Calculated properties

Q: What does r2SCAN meta-GGA give for monoclinic Zr₅W (Cm)?
A: The reflectance (450 nm) is 51 %, the reflectance (550 nm) is 54 %, the reflectance (633 nm) is 56 % and the reflectance (650 nm) is 57 %.

Task: estimate the r2SCAN meta-GGA result for Mg4In3 (Immm).
Answer: mean Bader charge (Mg) 1.34 e and mean Bader charge (In) -1.78 e

Task: estimate the r2SCAN meta-GGA result for orthorhombic Ba₄Sr₂Ca₅ (Pbam).
Answer: states at the Fermi level per eV per atom of its element (Ba 5d) 0.91, states at the Fermi level per eV per atom of its element (Sr 4d) 0.60 and states at the Fermi level per eV per atom of its element (Ca 3d) 0.49

Q: What does r2SCAN meta-GGA give for orthorhombic La₂CoGe₃ (Fmmm)?
A: The states at the Fermi level per eV per atom of its element (La 5d) is 0.27, the states at the Fermi level per eV per atom of its element (La 4f) is 0.024, the states at the Fermi level per eV per atom of its element (Co 3d) is 0.38, the states at the Fermi level per eV per atom of its element (Ge 4s) is 0.002 and the states at the Fermi level per eV per atom of its element (Ge 4p) is 0.068.